Simulation summary

m-zirconia, Si_Zr, charge -1, spin 1/2, about C1 symmetry, nucleus: Zr with 7 O at 2.04 to 2.28 Å, 3.46 Å from the atom with the most spin; DD-PBE0 on HSE06 geometries (remark: the isotropic part lacks core polarization); axial hyperfine parameter b of ⁹¹Zr (defined by A∥ = a + 2b): -1.20 MHz
HfZrO4 (Pc), Al on Zr's site, polar orthorhombic phase, Hf and Zr in alternate (001) planes, charge 0, spin 1/2, about C1 symmetry, nucleus: Zr with 7 O at 2.00 to 2.47 Å, 2.47 Å from the atom with the most spin; PBEsol on HSE06 geometries (remark: a lower, rearranged state exists; the isotropic part lacks core polarization); axial hyperfine parameter b of ⁹¹Zr (defined by A∥ = a + 2b): -0.29 MHz